Computed values

Pt substituting for Pd (Pt$_\text{Pd}$) in L12 TiPd$_{3}$ (8.33% Pt substitution) was studied in PBEsol, where its DOS within ~0.4 eV of E$_{F}$ equals 0.833 states/eV per atom. Cr$_{3}$Ta$_{2}$NbC$_{6}$ [P3m1] was studied in PBEsol, where its DOS within ~0.4 eV of E$_{F}$ equals 0.588 states/eV per atom, its spin polarisation of the electronic states near the Fermi level equals 32.44 % and its maximum atom-resolved spin moment equals 1.493 μB. Within optPBE-vdW, a neutral vacant Sn site (Va$_\text{Sn}$) in ordered SrCu$_{2}$Sn$_{0.5}$Ge$_{1.5}$ [P$\bar{4}$m2] (cell size N$_{atoms}$ = 40) is found to have a DOS within ~0.4 eV of E$_{F}$ of 0.433 states/eV per atom. Within PBEsol, Ca2PtNiN [P4/mmm, #123] is found to have a DOS within ~0.4 eV of E$_{F}$ of 0.388 states/eV per atom.